Computed values

1. Zr2GaN in R-3m, on the lattice of Ti2GaN: r2SCAN meta-GGA mean distance to the nearest neighbour 2.283 Å, mean distance from the Zr site to its 3 nearest neighbours 2.149 Å
2. tetragonal HfZr₂PbO₈ in I-42m, no. 121: DFT (PBEsol) (remark: doubtful: the cell and its end members may not have kept one structure) energy of mixing from Zr3PbO8 and Hf3PbO8 in the I-42m structure -1.211 meV/atom
3. PbSc2SnO6 in R3: DFT (PBEsol) lowest optical phonon at the zone centre (negative if imaginary) 81.65 cm⁻¹, mean electronic relative permittivity 5.485, long-wavelength refractive index (mean over directions) 2.342, birefringence (extraordinary less ordinary index) -0.059
4. monoclinic Cd₂Si₂AsSb₃ in C2, no. 5: DFT-LDA calculated band gap 0.32 eV